DFT results

## Rh<sub>2</sub>FeMg (space group P4/mmm, #123)
r²SCAN results
volume: 14 Å³ per atom

## V<sub>4</sub>CrFeO<sub>12</sub> (space group C2, #5)
r2SCAN+U results
volume: 13 Å³ per atom

## ZrPd5P (space group P4/mmm)
r²SCAN results
volume: 16 Å³ per atom

## Cr<sub>2</sub>Tl<sub>2</sub>AsS<sub>6</sub> (space group C2/m, #12)
r²SCAN results
volume: 22 Å³ per atom

## LiIn2VCl6 (space group R-3m)
r2SCAN+U results
volume: 24 Å³ per atom

## ZrCuAg (space group P-6m2)
r²SCAN results
volume: 17 Å³ per atom

## Sr3CaFe4O12 (space group P4/mmm)
r2SCAN+U results
volume: 11 Å³ per atom

## CoNi9Rh2 (space group P4/mmm)
r²SCAN results
volume: 11 Å³ per atom